Lu2TaNbO8 (P2) / DFT-PBEsol / computed max. energy gap near E_F: 3.528 eV / computed E_LUMO − E_HOMO: 3.528 eV
ordered LiGa0.5Al0.5O2 (010) surface (C2/m, #12), d_slab = 4.3 Å / HSE06@PBE / ionisation energy: 6.67 eV
tungsten sulfoselenide (P-6m2, #187), chlorine substitutional on selenium (ClSe) (site 1 of 2), doped with 25% chlorine / DFT (LDA) / computed E_LUMO − E_HOMO: 0.000 eV
MoTa2VO8 (Cm) / DFT-PBE / ΔH_f: -2.35 eV per atom
cadmium selenide (001) surface (Fm-3m, #225), d_slab = 11.5 Å / PW91 (remark: doubtful) / density of states within about 0.2 eV of the Fermi energy: 0.164 states/eV per atom
anatase titania (100) surface, d_slab = 5.7 Å / MACE-MPA-0+D3(BJ) (machine-learned potential) / γ_surf: 0.93 J/m2 [experiment: TiO2 (anatase, I41/amd): mean surface energy = 0.74 J/m² (anhydrous surface)]
AlBNSb (R3m), Si substituting for Al, 1 in 7 / DFT-PBE / density of states within about 0.4 eV of the Fermi energy: 0.179 states/eV per atom
potassium tantalum oxide (P4/mmm, #123), at a (001) biaxial strain of -1% / DFT-PBE / unit-cell parameter a: 3.988 Å / c: 4.044 Å